Simulation summary

We ran optB88-vdW on the (0001) surface of TaGe2 [P6222] (11.3 Å film) and found that its DOS within ~0.2 eV of E_F is 0.714 states/eV per atom. When Cs₂MnHF₅ [I4mm, No. 107] is calculated with DFT-PBE, the net spin moment is 0.3 μB/atom. When HfZr₂CN₂(101̄0) [P3̄m1, No. 164] (11.2 Å thick) is calculated with DFT (LDA), the work function is 3.8 eV. When undoped MnSe (NaCl type, Fm-3m) is measured, the band gap is 2.5 eV. When manganese-site gallium in MnSe [R3̄m, No. 166] (site fraction 1/14) is calculated with DFT (LDA), the calculated largest energy gap near the Fermi level is 0.235 eV and the calculated occupied-unoccupied gap is 0.115 eV. When Li₂ScInO₄ [I4̄m2, No. 119] is calculated with SevenNet-0 (machine-learned potential), the Hill-averaged shear modulus G_H is 53.10 GPa, the Hill-averaged Young's modulus is 134.5 GPa, the C11 is 212.6 GPa, the C12 is 115.6 GPa, the C13 is 69.17 GPa and the C33 is 80.45 GPa. We ran PBE+D3(BJ) on a neutral germanium-site vacancy (next to 6 S) in Ge₄S₇Se [R3m, No. 160] (simulation box of 24 atoms) (remark: doubtful: the moment doesn't fit the electron count, so bands are partly filled on this k-mesh) and found that its total spin magnetic moment of the cell is 1.859 μ_B and its maximum spin magnetic moment on a single atom is 0.286 μ_B. When an atomically thin sheet of InSe [R3m, No. 160] (2 ML) is calculated with DFT (LDA), the effective mass of electrons is 0.14 mₑ. Measurements on Rb2S (Fm-3m) find a formation enthalpy of -83.2 kcal/mol (298 K). When anticotunnite Rb₂S is calculated with DFT-PBEsol, the E_f is -1.0 eV per atom. When the (100) surface of Li3SbO4 [I4/mmm] (10.4 Å film) is calculated with HSE06@PBE, the calculated electronic band gap is 3.5 eV. In experiments on bulk Ag2Se (β), the band gap is 0.07 eV. When the (010) surface of Ag2Se [Cmcm] (15.5 Å film) is calculated with HSE06@PBE, the calculated electronic band gap is 1.6 eV. When Fe substituting for Pt (site 2 of 3) in Pt3SeS5 [P3m1] (8.33% Fe) is calculated with DFT (LDA), the DOS within ~0.4 eV of E_F is 0.220 states/eV per atom, the degree of spin polarisation around E_F is -25.06 %, the total spin magnetic moment of the cell is 1.259 μ_B and the maximum spin magnetic moment on a single atom is 1.118 μ_B. We ran DFT (r2SCAN) on selenium-site antimony in Ag₃NbSe₄ [P4̄3m, No. 215] (site fraction 1/16) and found that its lattice parameter a is 6.203 Å, its average distance from the dopant site to its 4 nearest neighbors is 2.717 Å and its lattice volume change on a per-atom basis is 0.290 %. When La₃FeO₆ [R3, No. 146] is calculated with RPBE, the calculated largest energy gap near the Fermi level is 1.152 eV and the calculated occupied-unoccupied gap is 1.152 eV. We ran DFT-PBEsol on a neutral gallium-on-aluminum antisite defect (next to 1 As and 3 P) in Al₂Ga₄P₃As₃ [P1, No. 1] (36-atom simulation cell, with respect to the elemental phases) and found that its defect formation energy is 0.3 eV. When HfSiO₄(1 0 0) [Pmn2₁, No. 31] (7.5 Å thick) is calculated with revPBE, the electron affinity is 2.4 eV. When LiAgF₂(1 0 0) [Pmn2₁, No. 31] (7.8 Å thick) is calculated with DFT-PBEsol, the electron affinity is 4.7 eV. We ran hybrid DFT (HSE06) on Ta substituting for W in WMoO6 [P4cc] (1 in 4) and found that its calculated largest energy gap near the Fermi level is 0.658 eV and its calculated occupied-unoccupied gap is 0.000 eV. We ran PBE+D3 on tellurium-site antimony in BaCd₂CTe [P3m1, No. 156] (site fraction 1/6) (remark: doubtful: the moment doesn't fit the electron count, so bands are partly filled on this k-mesh) and found that its total spin magnetic moment of the cell is 0.545 μ_B and its maximum spin magnetic moment on a single atom is 0.077 μ_B. We ran DFT-PBE on the (110) surface of TiPd2Zn [P4/mmm] (9.1 Å film) (remark: doubtful: it includes the strain energy of another functional's geometry) and found that its surface energy per unit area is 1.3 J m⁻². When In₃PAsSb(0 1 0) [Imm2, No. 44] (4.4 Å thick) is calculated with PBEsol+D3(BJ), the calculated electronic band gap is 1.0 eV. When HfZr(112̄0) [P6̄m2, No. 187] (7.9 Å thick) is calculated with DFT (r2SCAN), the surface energy per unit area is 1.9 J m⁻². We ran DFT-PBEsol on the (010) surface of Pb2ZrTiO6 [Amm2] (16.0 Å film) and found that its mean nearest-neighbour distance is 2.029 Å, its film thickness t from the outermost nuclear positions is 15.63 Å and its shortest interatomic distance is 1.764 Å. When Pb₂HfZrO₆ [R3m, No. 160] is calculated with DFT-PBE, the C44 is 44.99 GPa, the isotropic Poisson ratio (VRH) is 0.302, the longitudinal sound velocity v_l (polycrystalline) is 4.778 km/s, the polycrystalline transverse sound velocity is 2.544 km/s and the Debye temperature from elastic wave velocities is 344.4 K. We ran r²SCAN+SOC on the (010) surface of IrPtGeSi [Pmc21] (12.2 Å film) and found that its DOS within ~0.2 eV of E_F is 0.189 states/eV per atom. We ran DFT-PBEsol on the (001) surface of rock-salt LuBi [Fm-3m] (6.1 Å film) and found that its surface energy per unit area is 0.6 J m⁻². We ran DFT-PBEsol on a neutral B-on-As antisite in cristobalite-type BAsO4 [I-4] (30-atom cell) and found that its total spin magnetic moment of the cell is 2 μ_B and its maximum spin magnetic moment on a single atom is 0.315 μ_B. We ran hybrid DFT (HSE06) on ScAlN₂ [Cm, No. 8] and found that its calculated largest energy gap near the Fermi level is 1.938 eV and its calculated occupied-unoccupied gap is 1.938 eV. We ran DFT-PBE on SnSiGeO₆ [P1, No. 1] (remark: doubtful) and found that its harmonic mean of the directional hole effective masses is 3.902 mₑ. When ThSb₂(1 0 0) [P4/nmm, No. 129] (10.9 Å thick) is calculated with rev-vdW-DF2, the DOS within ~0.2 eV of E_F is 0.543 states/eV per atom. We ran DFT-PBE on WCu(1 1 0) [P4/mmm, No. 123] (3.7 Å thick) and found that its surface energy per unit area is 2.1 J m⁻². We ran HSE06@PBE on a sheet of Ge2PBr [Pmn21] (1 layer) and found that its electron affinity is 4.0 eV. We ran DFT-PBEsol on perovskite NaMgF₃(1 0 0) [Pnma, No. 62] (11.0 Å thick) and found that its mean nearest-neighbour distance is 2.012 Å, its film thickness t from the outermost nuclear positions is 10.19 Å and its shortest interatomic distance is 1.890 Å.